* Ir4 adsorbed on CH3-terminated α-cristobalite SiO2(101) (4.9 Si-CH3/nm²): r2SCAN+rVV10 (remark: this method missed its lab check; reactions weren't searched for, so a lower one may exist) energy difference E(surface bonds broken) − E(lowest intact form) -1.92 eV